First-principles data

When a neutral antimony monovacancy (VSb) (next to 2 S and 4 Te) in a sheet of Sb4STe5 (supercell size: 40 atoms) is calculated with HSE06 hybrid DFT, the theoretical widest gap near the Fermi level is 0.866 eV and the theoretical gap between filled and empty levels is 0.000 eV.
When Cu4Zn2SnGeSe8 (space group C2, monoclinic) is calculated with PBEsol+D3(BJ) (remark: doubtful: it includes the strain energy of another functional's geometry), the formation energy is -0.28 eV/atom.